wurtzite ZnO (P63mc), Si–Cu complex (Si_Zn–Cu_Zn), charge +2, spin 1/2, about C1 symmetry, nucleus: Zn with 4 O at 1.96 to 2.00 Å, 3.18 Å from the atom with the most spin | DD-PBE0 on HSE06 geometries | quadrupole coupling eQVzz/h of ⁶⁷Zn 4.83 MHz | net spin on the atom (in its Voronoi cell) 0.005 electrons